formula; symmetry; method; remark; E_mix (ref. CdSnHg2Te4 and CdSnHg2S4, both P4/mmm) [meV per atom]
CdSnHg2Te2S2; P4/mmm, No. 123; GGA-PBEsol; doubtful; 28.95
Cd2Sn2Hg4Te7S; I4/mmm, No. 139; SevenNet-l3i5 (machine-learned potential); doubtful: the cell and its end members may not have kept one structure; 12.60